Computed values

| Formula | System | Functional | Remark | ¹⁷O quadrupole coupling constant (C_Q) [MHz] |
|---|---|---|---|---|
| low-density non-crystalline InGaZnO4 (mass density 5.24 g/cm³) | O atom (bonded to 1 In, 1 Ga and 1 Zn; 3.28 Å from the defect) at an O vacancy holding one H (charge -1; as H on metal; the missing O was bonded to 1 In, 1 Ga and 1 Zn; nearest metals Zn at 1.5 Å, Ga at 1.9 Å, In at 2.2 Å, Zn at 2.7 Å and In at 3.1 Å) | HSE06 on r²SCAN geometries | such values missed their lab check; a learned potential made the glass; metals trap two of the electrons, and in HSE06 such forms are almost never as stable as charge +1 | 5.07 |